## CuC4ONH7Cl in C2/m
r2SCAN+rVV10 results
n(C 2p) per atom summed over filled states: 2.8
band center ε_2p − E_VBM of occupied C states: -5.76 eV
n(O 2p) per atom summed over filled states: 4.4
band center ε_2p − E_VBM of occupied O states: -7.07 eV
n(Cl 3p) per atom summed over filled states: 5.7
band center ε_3p − E_VBM of occupied Cl states: -2.44 eV

## Ca2CdOsO6 in #146
r2SCAN results
Ca 3d PDOS at E_F (states/eV/Ca atom): 0.044
Cd 4d PDOS at E_F (states/eV/Cd atom): 0.022
Os 5d PDOS at E_F (states/eV/Os atom): 1.42
O 2p PDOS at E_F (states/eV/O atom): 0.25